PBEsol predicts that Nb2Pd (space group Fmmm) (+1% biaxial strain in the (100) plane, other dimensions held) has a lowest optical phonon frequency at Γ (imaginary shown as negative) of 79.47 1/cm.

rVV10 predicts that N₂O (space group Pnma, no. 62) has a lowest optical phonon frequency at Γ (imaginary shown as negative) of 27.89 1/cm.

rev-vdW-DF2 predicts that ZrTe (space group I4₁md, no. 109) has a lowest optical phonon frequency at Γ (imaginary shown as negative) of 105.8 1/cm.

PBEsol gives RuLiF₆ (space group P312, no. 149) ((0001)-plane biaxial strain: +2.4%) a lowest optical phonon frequency at Γ (imaginary shown as negative) of 112.0 1/cm.

PBEsol gives Sc2RuPt (space group P4/mmm) a lowest optical phonon frequency at Γ (imaginary shown as negative) of 126.0 1/cm.

EAM (force field) gives Al₄Ta₂Zr (space group I4/mmm, no. 139) a lowest optical phonon frequency at Γ (imaginary shown as negative) of 57.08 1/cm.

HSE06 gives SnCdNaRbS₄ (space group I4̄, no. 82) a lowest optical phonon frequency at Γ (imaginary shown as negative) of 60.39 1/cm.

HSE06 gives Ru₃HfB (space group Pm3̄m, no. 221) a lowest optical phonon frequency at Γ (imaginary shown as negative) of 133.0 1/cm.

r2SCAN gives MnPd (space group Cmmm) (remark: not the ground state) a lowest optical phonon frequency at Γ (imaginary shown as negative) of 66.97 1/cm.

r2SCAN predicts that SnMg₂SiP₄ (space group I4̄, no. 82) has a lowest optical phonon frequency at Γ (imaginary shown as negative) of 110.4 1/cm.

MACE-MPA-0 (machine-learned potential) predicts that Y₂N (space group R3̄m, no. 166) has a lowest optical phonon frequency at Γ (imaginary shown as negative) of 114.4 1/cm.

r2SCAN predicts that Si7C (space group Amm2) (+3.38% shear strain between [100] and [001]) has a lowest optical phonon frequency at Γ (imaginary shown as negative) of 105.4 1/cm.